Task: estimate the r2SCAN meta-GGA result for the (110) Sc4Ag3Zn3 surface in P4/mmm.
Answer: surface energy 1.3 J/m2

Q: What does r2SCAN+rVV10 give for La2Ga2I in P6_3/mmc?
A: The mean atomic volume is 28 Å3/atom.

Q: What does r2SCAN meta-GGA give for Ba2CaSi2O5Br4 in P42_12?
A: The formation energy from the elements is -2.8 eV/atom.

Q: What does r2SCAN meta-GGA give for CsAcTh2Te4 in R-3m?
A: The density ρ is 7.36 g/cm3, the E_compound − E_competing phases is 88 meV per atom, the crystal binding energy relative to isolated atoms is 4.58 eV/atom and the Fermi-level density of states is 0.56 per eV per atom.

Q: What does HSE06 hybrid DFT give for La3ScO6 in P2_1/c?
A: The mean atomic volume is 15 Å3/atom.

Task: estimate the HSE06 hybrid DFT result for LiAsO3 in R3c.
Answer: net spin moment 0.0 Bohr magnetons per atom

Task: estimate the r2SCAN meta-GGA result for CaFe2Si2 in I4/mmm.
Answer: G 67 GPa and modulus of elasticity 162 GPa

Q: What does r2SCAN meta-GGA give for the (110) surface of BeAlCrO4 in P4122?
A: The surface energy is 1.7 J/m2.

Task: estimate the DFT (PBEsol) result for the (101) surface of GeSiO4 in C2221 (remark: may be polar).
Answer: surface energy 1.8 J/m2

Q: What does r2SCAN meta-GGA give for the (101) surface of Nb7Mo2C8 in C2/m?
A: The surface energy is 1.6 J/m2.

Task: estimate the r2SCAN meta-GGA result for Ni5PdAl2 in P4/mmm.
Answer: density ρ 8.13 g/cm3, E_compound − E_competing phases 35 meV per atom, crystal binding energy relative to isolated atoms 4.76 eV/atom and Fermi-level density of states 0.48 per eV per atom

Task: estimate the the study of doping limits (r2SCAN, against HSE06's band edges) result for LiAgCuMg4In2AlS10 in P1.
Answer: p-type pinning level E_pin − E_VBM 1.00 eV, n-type doping limit below the CBM 1.07 eV and min(n-type doping limit below CBM, p-type doping limit above VBM) 1.00 eV

Q: What does HSEsol give for Mg8Cd7Sn16GeP32 in P-4?
A: The calculated electronic band gap is 0.5 eV.

Q: What does r2SCAN+rVV10 give for CdAl2S4 in I-42m?
A: The net spin moment is 0.0 Bohr magnetons per atom.

Q: What does r2SCAN meta-GGA give for Hf15MoGe16 in Cm (remark: the magnetic order is undecided)?
A: The largest atom-resolved magnetic moment is 0.35 Bohr magnetons, the magnetisation μ_0M is 0.01 T, the magnitude of the spin polarisation of the Fermi-level density of states is 3 % and the magnetic energy difference ΔE = E_other − E_FM (lowest-energy other order) is 0.0 meV per magnetic atom.

Task: estimate the HSE06 hybrid DFT result for Sb2O4(SO4) in P2/c.
Answer: formation energy from the elements -1.2 eV/atom

Task: estimate the HSE06 hybrid DFT result for Lu2SeS2 in P3121.
Answer: calculated minimum direct energy gap 3.35 eV and calculated band gap including spin-orbit coupling 3.02 eV

Q: What does r2SCAN meta-GGA give for NdOsGeSi2 in I4mm?
A: The bulk elastic modulus is 124 GPa.

Task: estimate the r2SCAN meta-GGA result for AlSi3C3N in P3m1.
Answer: density ρ 3.23 g/cm3, E_compound − E_competing phases 34 meV per atom and crystal binding energy relative to isolated atoms 6.25 eV/atom

Q: What does r2SCANh give for CuAl31As31I in R3m?
A: The calculated electronic band gap is 1.6 eV.

Q: What does r2SCAN meta-GGA give for Hf8Cu5Pb2 in Cmmm?
A: The net spin moment is 0.0 Bohr magnetons per atom.

Task: estimate the r2SCAN meta-GGA result for Hf2Hg4Zn in P4/mmm.
Answer: bulk elastic modulus 90 GPa

Q: What does revTPSS give for Ti2ZnN in Cmcm?
A: The mean atomic volume is 12 Å3/atom.

Task: estimate the r2SCAN+U result for NiHfTiO5 in Pnma.
Answer: formation energy from the elements -2.9 eV/atom